Simulation summary

| compound | space group | system | method | remark | highest zone-center phonon frequency [cm⁻¹] |
|---|---|---|---|---|---|
| LaWO4 | Cmmm | - | DFT-PBEsol | without LO-TO splitting | 784 |
| Ga2MgO6Si | I4/m | - | DFT-PBEsol | without LO-TO splitting | 1192 |
| LuNbSi | P4/nmm | - | PET-OMat-S (machine-learned potential) | without LO-TO splitting | 309 |
| MgNbPt2 | P4/mmm | - | DFT-HSE06 | without LO-TO splitting | 298 |
| O3-NaO2Sc | - | - | DFT-PBEsol | without LO-TO splitting | 528 |
| B2 AlY | - | - | GAM | without LO-TO splitting | 291 |
| CH3Cl | Cmc21 | pressure: 3 GPa | rVV10 | without LO-TO splitting | 3120 |
| TiV2Ga3 | Cmmm | -1.2% uniaxial strain along [010] | PET-OMAD-S (machine-learned potential) | without LO-TO splitting | 304 |
| AlPt4Ti | Cmmm | under biaxial strain of +3% in the (001) plane, other dimensions fixed | PET-MAD-S 1.6 (machine-learned potential) | without LO-TO splitting | 341 |
| Pd8TeS | P-4 | -0.8% biaxial strain in the (001) plane | DFT-r2SCAN | without LO-TO splitting | 269 |
| PdV | Pm-3m | - | HSEsol | without LO-TO splitting | 175 |
| Ag2BaMg2 | I4/mmm | - | DFT-r2SCAN | without LO-TO splitting | 227 |
| RhTi2 | I4/mmm | under uniaxial strain of -3% in the [001] direction | DFT-HSE06 | without LO-TO splitting | 386 |
| Au3CsSe2 | P-3m1 | - | DFT-r2SCAN | without LO-TO splitting | 240 |
| Ca4YScSe6 | C2/m | - | DFT-PBEsol | without LO-TO splitting | 234 |
| Hf2OZr2 | P-3m1 | - | HSE12s | without LO-TO splitting | 433 |
| CuTeTl | P4/nmm | - | r2SCAN+rVV10 | without LO-TO splitting | 137 |
| Cl2HTl | R-3m | - | PET-MAD-S 1.6 (machine-learned potential) | without LO-TO splitting | 741 |
| InNbPb | Cmcm | - | DFT-r2SCAN | without LO-TO splitting | 188 |
| Li2MgSSe3Si | P1 | - | DFT-r2SCAN | without LO-TO splitting | 485 |
| CdPdRhSc | F-43m | - | DFT-r2SCAN | without LO-TO splitting | 211 |
| GaInPSb | Pmm2 | +3% [100] uniaxial strain, lateral dimensions fixed | DFT-HSE06 | without LO-TO splitting | 313 |
| MoCo4Al3 | P4/mmm | - | DFT-HSE06 | without LO-TO splitting | 361 |
| CrB-type ScSi | Cmcm | -2% uniaxial strain along [010] | DFT-PBEsol | without LO-TO splitting | 405 |